Simulation summary

- chalcopyrite zinc tin phosphide in I-42d, Mg-on-Sn substitution (Mg_Sn), site fraction 1/10: r²SCAN (remark: doubtful: the moment doesn't fit the electron count, so bands are partly filled on this k-mesh) net spin magnetisation per cell 0.853 μ_B, highest spin magnetic moment among all atomic sites 0.052 μ_B
- Cs2SeF2Cl4 in I4/mmm, Bi-on-Se substitution (Bi_Se), site fraction 1/4: r²SCAN net spin magnetisation per cell 1 μ_B, highest spin magnetic moment among all atomic sites 0.136 μ_B
- HgSbAs in P3m1, (11-20) surface, 4.0 Å film: GGA-PBEsol E_vac − E_VBM 4.5 eV
- Ca2MgAsSb(100) in Cmc21, 8.8 Å thick: r²SCAN electron affinity (EA) 2.8 eV
- Th3NpO4Se4 in I4mm: GGA-PBEsol magnetic moment 0.2 μ_B/atom
- Sn5Ge3Si4 in P3m1: MACE-MPA-0 (machine-learned potential) formation energy 0.1 eV/atom
- YScSb in P4/nmm: HSE03 calculated band gap Eg 0.0 eV
- CaIn2Ir4Ge4, (001) thin film, ~13 Å thick, indexed on the ordered crystal's axes, outermost Ge replaced by Pb: DFT-LDA electronic DOS in a window of about ±0.2 eV centered on the Fermi energy 0.419 states/eV per atom
- ScHfAg in Pnma, (001) surface, 6.0 Å film: r²SCAN surface energy per unit area 2.2 J/m²
- Mg4HfZr3Ni8 in I4/mmm: PET-OMat-S (machine-learned potential) bulk modulus B0 113 GPa
- CaCuAs in I41md: r²SCAN electronic DOS in a window of about ±0.4 eV centered on the Fermi energy 0.239 states/eV per atom
- Pd4Au5(100) in I4/mmm, 12.8 Å thick: r²SCAN WF 4.9 eV
- gadolinium monosilicide, (010) thin film, approximately 8 Å thick, with La on the outermost Gd sites: HISS magnetic moment 2.0 μ_B/atom
- Cu2Ru10Ir15Co9 in P31m, intermediate defect pair: GGA-PBEsol electronic DOS in a window of about ±0.4 eV centered on the Fermi energy 1.091 states/eV per atom, spin polarization near the Fermi level -1.63 %, net spin magnetisation per cell 13.23 μ_B, highest spin magnetic moment among all atomic sites 1.546 μ_B, pair interaction energy (negative = attractive) 0.029 eV
- Pd5Se in C2/m: optB86b-vdW electronic DOS in a window of about ±0.2 eV centered on the Fermi energy 0.773 states/eV per atom
- NiPt2Ag5 in Cmmm: DFT-LDA (remark: doubtful: it includes the strain energy of another functional's geometry) formation energy 0.1 eV/atom